tin selenide (Sn5Se7) (space group C2/m, No. 12), gap: HSE06 | an index that was given by hand (remark: with an index that was given by hand) | mask-induced best-focus difference between two pitches 7.0 nm | layer thickness d (OD = 3, λ = 193 nm) 54 nm | dense L/S contrast of the mask 95.0 % | index of refraction of the film at 193 nm 1.70 | k (film, λ = 193 nm) 1.99
thorium technetium carbide (ThTc3C) (space group Pm-3m, No. 221), (221) face | r²SCAN+rVV10 (remark: perhaps lowered by a distortion) | γ_surf 2.5 J m⁻²
magnesium nitride (space group P-3m1, No. 164) | HSE06 | mean atomic volume 11 A^3/atom
CuBiTeSe (space group R3m, No. 160), temperature: 300 | Boltzmann equation in r²SCAN | BTE-calculated mean phonon thermal conductivity κ_ph at 300 K using the r²SCAN functional 1.23 W/m·K | lowest directional κ_L at 300 K (r2SCAN, phonon BTE) 1.04 W/m·K | highest-to-lowest directional ratio of lattice thermal conductivity κ_l at 300 K obtained by solving the BTE with r2SCAN force constants 1.28 | r2SCAN BTE mode-averaged phonon linewidth normalized by frequency at 300 K 6.00 % | coherence fraction κ_C/(κ_P + κ_C) at 300 K from r2SCAN BTE calculations 8.00 %
Ti2HoLaO5S2 (space group I4mm, No. 107), (101) face | r²SCAN | γ_surf 1.0 J m⁻²
barium magnesium bismuth antimonide (BaMg2BiSb) (space group Pnma, No. 62) | r²SCAN | density ρ 5.25 g cm⁻³ | energy above the lowest-energy combination of other phases 38 meV/atom | atomisation energy per atom 2.90 eV per atom
potassium rhodium telluride (KRhTe2) (space group R-3m, No. 166) | r²SCANh | formation energy per atom -0.8 eV per atom
sodium bismuth selenide (Na3BiSe3) (space group P213, No. 198) | HSE06 | calculated band gap 2.5 eV
barium zinc oxide (Ba3Zn7O10) (space group Pnnm, No. 58) | r²SCAN | mean atomic volume 14 A^3/atom
Ga4As3N (space group P-43m, No. 215), (331) face | r²SCAN | γ_surf 0.7 J m⁻²
sodium niobium oxide (NaNbO2) (space group P63/mmc, No. 194), temperature: 300 | r²SCAN | phonon thermal conductivity κ_ph in the direction where it is highest, from the Boltzmann equation with r2SCAN at 300 K 42.02 W/m·K | directionally averaged lattice thermal conductivity κ_l at 300 K for a monoisotopic composition (Peierls–Boltzmann equation, r2SCAN) 30.95 W/m·K | four-phonon contribution to the total scattering rate of heat-carrying phonons at 300 K (BTE, r2SCAN) 6.0 % | MFP below which phonons contribute 50% of κ_lat at 300 K (r²SCAN, BTE) 41.9 nm | κ_L along a at 300 K (BTE, r2SCAN) 42.02 W/m·K | lattice thermal conductivity along the b axis at 300 K (BTE, r2SCAN) 42.02 W/m·K
PdIBr (space group I-4, No. 82) | an optimally tuned hybrid (PBE-based, with a spin-orbit correction) | calculated energy difference ΔE_g between the smallest direct and fundamental band gaps using the optimally tuned (OT) hybrid 0.27 eV